When an atomically thin sheet of boron nitride [P-6m2] (4 layers thick) is calculated with PBEsol (remark: doubtful), the ionization potential is 5.94 eV.

When neutral O<sub>i</sub> in Ga<sub>2</sub>Al<sub>3</sub>Sb<sub>5</sub> [R3m] (cell size N<sub>atoms</sub> = 30) is calculated with PBE, the computed gap between filled and empty levels is 0.000 eV.

When Mn<sub>Sc</sub> (site 3 of 3) in YSc<sub>5</sub>N<sub>6</sub> [C2/m] (1 out of 15) is calculated with PBE (remark: doubtful: the moment doesn't fit the electron count, so bands are partly filled on this k-mesh), the net spin moment of the cell is 2.594 μB and the largest spin moment on one atom is 2.462 μB.

We ran r2SCAN on Cl<sub>O</sub> (next to 1 Ge and 2 Sn) in SnGeO<sub>4</sub> [P2/c] (1 out of 16) and found that its lattice constant a is 4.680 Å, its lattice constant b is 5.685 Å, its lattice constant c is 5.075 Å, its mean distance from the doped site to its 3 nearest neighbours is 2.364 Å and its change in volume per atom is 7.671 %.

When the (010) surface of Ga2AlPAs2 [Imm2] (4.0 Å film) is calculated with SCAN, the computed band gap is 2.00 eV.

We ran LDA on the KCaCO<sub>3</sub>F (11-20) surface [P-6m2] (t<sub>film</sub> = 12.9 Å) and found that its ionization potential is 5.83 eV.

When Ni<sub>2</sub>SbAs [P-6m2] is calculated with r2SCAN, the density of states within about 0.2 eV of the Fermi level is 0.442 states/eV per atom and the mean Fermi velocity is 6.329 10⁵ m/s.

We ran PBE on NbRu<sub>2</sub>Al [P4/mmm] and found that its formation energy is -0.57 eV per atom.

When the beta-GaAlO<sub>3</sub> (100) surface (t<sub>film</sub> = 5.8 Å) is calculated with PBEsol, the electron affinity is 3.76 eV.

We ran PBEsol on Sr<sub>2</sub>Ca<sub>4</sub>SnGeO<sub>2</sub> [Cmmm] (remark: doubtful) and found that its shear modulus (Hill average) is 46.10 GPa, its Young's modulus (Hill average) is 108.8 GPa, its Poisson's ratio (Hill average) is 0.180, its longitudinal speed of sound in a polycrystal is 5.372 km/s, its transverse speed of sound in a polycrystal is 3.356 km/s and its elastic Debye temperature is 388.9 K.

When HfTiZr<sub>2</sub>O<sub>8</sub> [P-1] is calculated with PBEsol (remark: doubtful: the cell and its end members may not have kept one structure), the energy of mixing from HfZrO4 and TiZrO4 in the P21/c structure is 8.171 meV/atom.

We ran MACE-MPA-0 (machine-learned potential) on LuAP [R3c] and found that its formation energy is -3.47 eV per atom.

We ran revTPSS on Sb<sub>Te</sub> in a sheet of molybdenum ditelluride (12.5% Sb substitution) (remark: doubtful: the moment doesn't fit the electron count, so bands are partly filled on this k-mesh) and found that its net spin moment of the cell is 0.714 μB and its largest spin moment on one atom is 0.147 μB.

When the InGaAlAs<sub>3</sub> (010) surface [Imm2] (t<sub>film</sub> = 6.2 Å) is calculated with PET-OMat-S (machine-learned potential), the surface energy is 0.59 J/m².

When AuCu3-type LuGa<sub>3</sub> is calculated with r2SCAN (remark: doubtful), the density of states within about 0.2 eV of the Fermi level is 0.364 states/eV per atom.

When CdSnO3 [C2/m] is calculated with PBE (remark: doubtful), the lattice constant a is 12.58 Å.

We ran LDA (VWN) on FeB-type titanium monosilicide [Pnma] and found that its density of states within about 0.2 eV of the Fermi level is 0.302 states/eV per atom.

When InAlO<sub>3</sub> [R32] is calculated with PBE, the lattice constant a is 5.240 Å, the lattice constant c is 13.76 Å, the density is 5.777 g/cm³, the mean distance to the nearest neighbour is 1.991 Å and the mean distance from In to its 6 nearest neighbours is 2.205 Å.

We ran PBE+D3(BJ) on CdZn2Te3 [P3m1] and found that its computed widest gap near the Fermi level is 0.814 eV and its computed gap between filled and empty levels is 0.814 eV.

We ran PET-MAD-S 1.6+D3(BJ) (machine-learned potential) on SnPtS<sub>4</sub> [C2/m] and found that its volume is 20.9 Å³ per atom.

We ran PBE on F substituting for O (4-fold site) in hexagonal La2O3 [P-3m1] (1 in 18) and found that its substitution energy is 0.92 eV.

When the (11-20) surface of ZrMoN2 [P-6m2] (5.9 Å film) is calculated with PBEsol, the surface energy is 2.38 J/m².

We ran PBE+D3(BJ) on 2H-gallium(II) sulfide ((0001) biaxial strain, ε<sub>∥</sub> = +0.8%) and found that its lattice constant a is 3.617 Å and its lattice constant c is 15.45 Å. Measurements on unstrained GaS (GaS type, P63/mmc) find a = 3.586 Å.

When neutral V<sub>Ba</sub> (site 2 of 2) in Ba<sub>2</sub>YInTe<sub>5</sub> [P2<sub>1</sub>] (36-atom cell, chemical potentials of the pure elements) is calculated with PBE, the formation energy is 5.46 eV.